Computed values

The reaction Ge-O + HF → Ge-F + H-O of one molecule with one Ge-O bond in amorphous GeO2 (at one 1.76 Å bond picked for a low transition state, with the attacked Ge bonded to 4 O, and the leaving O to 2 Ge at an angle of 110° to the bond, with the molecule beside it, before it reacts) was studied in r2SCAN+rVV10 (remark: a learned potential made the glass; other bonds change too), where its Ge···O separation of the attacked centre and the leaving atom equals 1.79 Å, its Ge–F_mol distance at the attacked Ge equals 3.85 Å, its distance between the F of the molecule and the transferred H equals 1.00 Å and its distance of the transferred hydrogen atom from the leaving oxygen atom equals 1.46 Å.